{"formula": "Y3Mg3Ir2Ag", "sg": "P-62m", "case": "(10-10) surface, ending in half a plane of YMgAg over Mg", "xc": "r2SCAN", "half the trace of the surface stress tensor (tensile positive) [N/m]": 1.4}
{"formula": "chalcopyrite Ga₀.₅Al₀.₅N", "case": "Mg_Al, at the chemical potential limit most favorable to the defect", "xc": "r2SCAN with HSE06 band edges", "remark": "further charges may be stable", "defect formation energy at mid-gap [eV]": 1.03}